Calculated properties

At the CHGNet 0.3.0 (machine-learned potential) level, orthorhombic HgBe$_3$Te$_4$ in Amm2, orthorhombic (remark: without LO-TO splitting) shows a top zone-centre optical mode of 410 cm⁻¹.